Calculated properties

orthorhombic Pd$_{4}$La$_{3}$ [Cmcm]; r2SCAN; unscreened plasma energy of the conduction electrons 2.81 eV; minimum principal-axis bare plasma energy ħω_p,min 2.46 eV; lowest-energy plasmon 10.35 eV; plasmonic figure of merit −ε′/ε″ at 633 nm 0.12; solar absorptance α$_{s}$ (opaque) 46 %; VLT (10 nm film) 36 %
tetragonal CuPdSrSi$_{2}$ [I$\bar{4}$m2]; r2SCAN; unscreened plasma energy of the conduction electrons 5.52 eV; minimum principal-axis bare plasma energy ħω_p,min 5.16 eV; lowest-energy plasmon 2.74 eV; energy width of the transparent range above the plasmon 0.00 eV; plasmonic figure of merit −ε′/ε″ at 633 nm 0.68; solar absorptance α$_{s}$ (opaque) 40 %
rhombohedral La$_{8}$SiTe$_{4}$S$_{3}$ [R$\bar{3}$m]; r2SCAN+rVV10; unscreened plasma energy of the conduction electrons 2.73 eV; minimum principal-axis bare plasma energy ħω_p,min 1.98 eV; lowest-energy plasmon 13.49 eV; solar absorptance α$_{s}$ (opaque) 59 %; VLT (10 nm film) 64 %; width of the hyperbolic region 0.25 eV
orthorhombic Al$_{4}$Zn$_{2}$La [Cmmm]; r2SCAN; unscreened plasma energy of the conduction electrons 5.33 eV; minimum principal-axis bare plasma energy ħω_p,min 4.30 eV; lowest-energy plasmon 13.78 eV; plasmonic figure of merit −ε′/ε″ at 633 nm 0.54; solar absorptance α$_{s}$ (opaque) 28 %; VLT (10 nm film) 14 %